Simulation summary

polar o-phase (Pca21) Hf₀.₅Zr₀.₅O₂ (111) film with 6 layers of metal ions and vacuum on both sides, polar axis c, Hf and Zr in alternate planes, with 1 × (OH⁻ added on the positive face and H⁺ added on the negative face), doped with 1 Sr for Hf and 1 O vacancy per 45 Å² cell, dopants in the middle layers by r2SCAN+rVV10 (remark: not checked against measurements; the doped film is only metastable) -> average effective coordination number (ECN) of strontium atoms 7.8, average Sr bond length 2.452 Å, avg. Sr partial charge (Bader) 1.59 e, minimum Sr–oxygen vacancy separation 4.12 Å, average change in bond vectors far from the dopants 0.14 Å